Simulation summary

When an O atom (bonded to 2 Si at 1.61 to 1.66 Å with an angle of 140°; 3.7 Å from the defect's centre; at the interface) at a Si dangling bond (backed by three Si, a centre of the Pb family) (charge -1; 1.2 Å into the Si from the interface) in a stack of SiO2 on Si(111) (model 2) is calculated with DFT-HSE06 (remark: one small model of the interface), the ground-state intrinsic atomic orbital (IAO) charge on the oxygen atom is -0.90 e.
When an O atom (bonded to 1 C at 1.45 Å and 1 Si at 1.64 Å with an angle of 124°; 3.1 Å from the defect's centre; 1.1 Å into the amorphous SiO2 from the interface) at interstitial H (charge 0; spin moment 1 μB; 0.1 Å into the 4H-SiC from the interface) in a stack of SiO₂/4H-SiC(1-100) interface is calculated with DFT-HSE06 (remark: one small model of the interface), the ground-state intrinsic atomic orbital (IAO) charge on the oxygen atom is -0.65 e.
We ran DFT-HSE06 on an O atom (bonded to 1 H at 0.98 Å and 2 In at 2.15 to 2.18 Å; bonded to the added H; 5.6 Å into the amorphous In2O3 from the interface) at Al on In's site with added H (charge +3; 4.1 Å into the amorphous In2O3 from the interface) in a stack of a-HfO₂ on a-In₂O₃ (remark: one small model of the interface; includes a wider rearrangement of the stack) and found that its ground-state intrinsic atomic orbital (IAO) charge on the oxygen atom is -0.73 e.
When an O atom (bonded to 3 Si at 1.76 to 1.79 Å; 2.4 Å from the defect's centre; 1.3 Å into the amorphous SiO2 from the interface at the N face (000-1) of GaN) at an O vacancy (charge +2; 2.7 Å into the amorphous SiO2 from the interface at the N face (000-1) of GaN) in a stack of SiO₂ on the polar planes of GaN is calculated with DFT-HSE06 (remark: one small model of the interface), the ground-state intrinsic atomic orbital (IAO) charge on the oxygen atom is -0.81 e.
We ran DFT-HSE06 on an O atom (bonded to 4 Hf at 2.03 to 2.77 Å; 2.6 Å from the defect's centre; 1.1 Å into the amorphous HfO2 from the SiO2/HfO2 interface nearest the channel's upper face) at an O vacancy (charge 0; 1.5 Å into the amorphous HfO2 from the SiO2/HfO2 interface nearest the channel's upper face) in a stack of HfO2/SiO2 on Si(110) (remark: one small model of the interface) and found that its ground-state intrinsic atomic orbital (IAO) charge on the oxygen atom is -0.78 e.
When an O atom (bonded to 1 H at 1.01 Å, 2 In at 2.12 to 2.19 Å and 1 W at 2.37 Å; bonded to the added H and W; 6.0 Å into the amorphous InGaZnO4 from the other interface) at W on Ga's site with added H (charge +3; spin moment 1 μB; 6.8 Å into the amorphous InGaZnO4 from the interface) in a stack of a-SiO₂ on a-InGaZnO₄ is calculated with DFT-HSE06 (remark: one small model of the interface; includes a wider rearrangement of the stack; an unsure alignment), the ground-state intrinsic atomic orbital (IAO) charge on the oxygen atom is -0.79 e.
We ran DFT-HSE06 on an O atom (bonded to 3 Si at 1.69 to 1.78 Å; 4.2 Å from the defect's centre; 6.3 Å into the amorphous SiO2 from the other interface) at an O vacancy (charge +2; 3.0 Å into the amorphous SiO2 from the interface) in a stack of (100)-oriented orthorhombic Hf₀.₅Zr₀.₅O₂ on amorphous SiO₂ (remark: one small model of the interface; the alloy is an ordered stand-in) and found that its ground-state intrinsic atomic orbital (IAO) charge on the oxygen atom is -0.86 e.
We ran DFT-HSE06 on an O atom (bonded to 3 Al at 1.76 to 1.89 Å; 2.3 Å from the defect's centre; 1.9 Å into the amorphous Al2O3 from the interface) at an O vacancy (charge 0; 0.1 Å into the amorphous Al2O3 from the interface) in a stack of a-HfO₂ on a-Al₂O₃ (remark: one small model of the interface; a lower structure may be missing) and found that its ground-state intrinsic atomic orbital (IAO) charge on the oxygen atom is -0.92 e.
We ran DFT-HSE06 on an O atom (bonded to 3 Al at 1.78 to 2.06 Å; 2.2 Å from the defect's centre; 5.4 Å into the amorphous Al2O3 from the other interface) at interstitial H (charge +1; 4.2 Å into the amorphous Al2O3 from the interface) in a stack of amorphous Al₂O₃ film on bixbyite-phase In₂O₃(001) (remark: one small model of the interface; includes a wider rearrangement of the stack) and found that its ground-state intrinsic atomic orbital (IAO) charge on the oxygen atom is -0.90 e.
We ran DFT-HSE06 on an O atom (bonded to 3 Al at 1.79 to 1.90 Å; 3.4 Å from the defect's centre; 3.8 Å into the amorphous Al2O3 from the other interface) at an O vacancy (charge +2; 4.4 Å into the amorphous Al2O3 from the interface) in a stack of a-Al₂O₃ on a-SiO₂ (remark: one small model of the interface; includes a wider rearrangement of the stack) and found that its ground-state intrinsic atomic orbital (IAO) charge on the oxygen atom is -0.90 e.
When an O atom (bonded to 3 Zr at 2.05 to 2.11 Å; 2.3 Å from the defect's centre; 1.6 Å into the amorphous ZrO2 from the interface) at an O vacancy (charge -1; spin moment 1 μB; 1.9 Å into the amorphous ZrO2 from the interface) in a stack of a-ZrO₂ on a-Al₂O₃ is calculated with DFT-HSE06 (remark: one small model of the interface), the ground-state intrinsic atomic orbital (IAO) charge on the oxygen atom is -0.76 e.